DFT results

Mn2NiZnC [P4/mmm] was studied in GGA-PBEsol, where its calculated band gap equals 0.0 eV. Cu3BiS4 (copper bismuth sulfide) [P-43m] was studied in r2SCAN+rVV10, where its calculated band gap equals 0.0 eV. ZnCl2 [R-3m] was studied in r2SCAN+rVV10, where its calculated band gap equals 4.8 eV. Within DFT-LDA, Mo2CrPdN (molybdenum chromium palladium nitride) [P4/mmm] is found to have a calculated band gap of 0.0 eV. AuCl3 [P21/c] (at 8 GPa) was studied in PBE0@PBE, where its calculated band gap equals 2.9 eV. FeBr3 [R-3] was studied in HISS (remark: doubtful: the k-points may have missed a band edge, or a crossing of bands), where its calculated band gap equals 3.1 eV. Ga3AlBSb5 [R3m] was studied in TASK, where its calculated band gap equals 0.0 eV. Within HSE06+D3(BJ), ZnS2C2Te6F6 [R-3] is found to have a calculated band gap of 0.3 eV. NS2 [Im-3] was studied in r2SCAN meta-GGA, where its calculated band gap equals 0.3 eV. Ta2Ru intermetallic [C2/m] (under uniaxial strain of -2.4% in the [100] direction) was studied in HSE06 hybrid DFT, where its calculated band gap equals 0.0 eV. Y2Pt3PdAl2 intermetallic [P3m1] was studied in r2SCAN meta-GGA, where its calculated band gap equals 0.0 eV. ZrSnS4 (zirconium tin sulfide) [C2/m] was studied in HSE06+D3(BJ), where its calculated band gap equals 0.9 eV. Within HSE06 hybrid DFT, FeBi6O12 (iron bismuth oxide) [R-3] is found to have a calculated band gap of 0.0 eV. KRuO3 [P21/m] was studied in r2SCAN meta-GGA, where its calculated band gap equals 0.0 eV. Within GW (G0W0 from HSE06), Nb2O5 (niobium oxide) [P-1] is found to have a calculated band gap of 4.7 eV. In the lab, Nb2O5 (phase not stated) shows a band gap of 3.4 eV (n-type). Within AK13, Rb2CdSnTe4 [I-42m] is found to have a calculated band gap of 1.4 eV. calcite-type MnCO3 (under uniaxial strain of +1% in the [0001] direction) was studied in GGA-PBEsol, where its calculated band gap equals 2.1 eV. Within MGGAC, Zn8Ag [I4/mmm] is found to have a calculated band gap of 0.0 eV. TaNbMn2Cr2 [Imm2] was studied in v2-sregTM, where its calculated band gap equals 0.0 eV. Within SCAN0, Pb3In2O5Se [P4/mmm] (remark: doubtful: the step to a band edge, which was taken from another method's bands, may not hold here) is found to have a calculated band gap of 1.7 eV. Within rVV10, monoclinic benzene (C6H6) (pressurized to 1.5 GPa) is found to have a calculated band gap of 3.9 eV. Ag4Fe2Sn2Se7S [Pm] was studied in OFR2, where its calculated band gap equals 0.2 eV. Within GGA-PBEsol, PbGeSi [P-3m1] is found to have a calculated band gap of 0.0 eV. Na2IrBr6 (sodium iridium bromide) [Fm-3m] was studied in HSE06 hybrid DFT, where its calculated band gap equals 0.0 eV. OI2 [I41/amd] (pressurized to 0.5 GPa) was studied in HSE06+D3(BJ), where its calculated band gap equals 0.0 eV. AgBi3As2Te2 [P-4m2] was studied in HSE06 hybrid DFT, where its calculated band gap equals 0.0 eV. Cu4Sn2Te5S [Cm] was studied in GGA-PBEsol, where its calculated band gap equals 0.0 eV. Within evGW0@r2SCAN, cubic perovskite RbCdF3 is found to have a calculated band gap of 6.8 eV. Within DD-r2SCANH, MgLi2SiS4 [I-42m] is found to have a calculated band gap of 5.1 eV. Within HISS, CdAsI [P21/m] is found to have a calculated band gap of 0.0 eV. C6N6O3 [P21] (+2.25% biaxial strain in the (001) plane) was studied in HSE06+D3(BJ), where its calculated band gap equals 3.8 eV. Within HSE06 hybrid DFT, Bi2SnGeSb2Te8 [Pm] is found to have a calculated band gap of 0.7 eV.